DFT results

Compound & Symmetry & Functional & Result \\
\hline
La3RhIrPtSn3 & P-6 & r2SCAN meta-GGA & La 5d orbital occupancy per atom 2.2; centre of gravity of the occupied La 5d states with respect to the Fermi energy -2.54 eV; La 4f orbital occupancy per atom 0.2; centre of gravity of the occupied La 4f states with respect to the Fermi energy -1.76 eV; Rh 4d orbital occupancy per atom 8.4; centre of gravity of the occupied Rh 4d states with respect to the Fermi energy -2.31 eV \\
C9H11BrN2O4 & P21 & r²SCAN+rVV10 & C 2p orbital occupancy per atom 2.7; C 2p-band center vs. VBM (occupied states) -4.33 eV; H 1s orbital occupancy per atom 0.6; H 1s-band center vs. VBM (occupied states) -5.51 eV; O 2p orbital occupancy per atom 4.5; O 2p-band center vs. VBM (occupied states) -3.28 eV \\
LiGaUBr6 & P-31c & r²SCAN+U & Br 4p orbital occupancy per atom 5.3; Br 4p-band center vs. VBM (occupied states) -2.15 eV \\
defect spinel Zn2Ti3O8 & - & r2SCAN meta-GGA & Zn 3d orbital occupancy per atom 9.9; Zn 3d-band center vs. VBM (occupied states) -4.09 eV; Ti 3d orbital occupancy per atom 1.9; Ti 3d-band center vs. VBM (occupied states) -2.95 eV; O 2p orbital occupancy per atom 5.0; O 2p-band center vs. VBM (occupied states) -2.30 eV \\